Calculated properties

- Si(111) with a monolayer of H (one on each outermost Si atom), etch step (*Si)GeHCl2 + HCl(g) → *SiH + GeHCl3(g) (HCl breaking the last Ge-Si back bond), 1.15 nm² cell: transition-state theory on r2SCAN+rVV10 (remark: this method missed its lab check on barriers) log10 of the rate of passage through the TS in s⁻¹ per free site from the gas-phase reactant at 1 Torr and 25 °C -25.5, log10 of the rate of passage through the TS in s⁻¹ per free site from the gas-phase reactant at 1 Torr and 250 °C -13.4, log10 of the rate of passage through the TS in s⁻¹ per free site from the gas-phase reactant at 1 Torr and 600 °C -6.9, log₁₀ of the surface reaction rate constant k (s⁻¹) from the adsorbed state at 25 °C -20.0, log₁₀ of the surface reaction rate constant k (s⁻¹) from the adsorbed state at 250 °C -6.5
- α-cristobalite SiO2(101) with 4.9 Si-CH3 per nm², etch step (*O)3Si(CH3) + H2O(g) → (*O)3Si(OH) + CH4(g) (H2O replacing CH3), 1.63 nm² cell: transition-state theory on HSE06-D3(BJ)//r2SCAN+rVV10 with a ωB97M-V cluster correction (remark: r2SCAN+rVV10 missed its lab check on barriers) log10 of the rate of passage through the TS in s⁻¹ per free site from the gas-phase reactant at 1 Torr and 25 °C -33.5, log10 of the rate of passage through the TS in s⁻¹ per free site from the gas-phase reactant at 1 Torr and 250 °C -18.3, log10 of the rate of passage through the TS in s⁻¹ per free site from the gas-phase reactant at 1 Torr and 600 °C -10.2, log₁₀ of the surface reaction rate constant k (s⁻¹) from the adsorbed state at 25 °C -27.9, log₁₀ of the surface reaction rate constant k (s⁻¹) from the adsorbed state at 250 °C -11.0, log₁₀ of the surface reaction rate constant k (s⁻¹) from the adsorbed state at 600 °C -2.0
- Si(001)-(2×1):H, reaction SnCl2(g) + H* → SnHCl2* (insertion in a surface bond) at a surface Ge atom next to Si, 2.36 nm² cell: transition-state theory on r2SCAN+rVV10 (remark: not checked against measurements) lg(r/s⁻¹) per vacant site for reaction from the gas phase at 400 °C and 1 Torr -4.6, lg(r/s⁻¹) per vacant site for reaction from the gas phase at 600 °C and 1 Torr -3.1, lg(r/s⁻¹) per vacant site for reaction from the gas phase at 800 °C and 1 Torr -2.1, lg(r/s⁻¹) per vacant site for reaction from the gas phase at 1000 °C and 1 Torr -1.4, log10 k for the surface reaction of the adsorbed reactant (k in s⁻¹, 400 °C) 2.2, log10 k for the surface reaction of the adsorbed reactant (k in s⁻¹, 600 °C) 4.6